Simulation summary

[GGA-PBEsol] ScTi4N5 (I4/m): electron-phonon-coupling-weighted log-average phonon energy = 37.0 meV, intrinsic London penetration depth = 39 nm, coherence length ξ of the defect-free superconductor = 76 nm, relative spread of the superconducting gap Δk across the Fermi surface = 42 %, λ × mean-squared phonon energy = 1235 meV²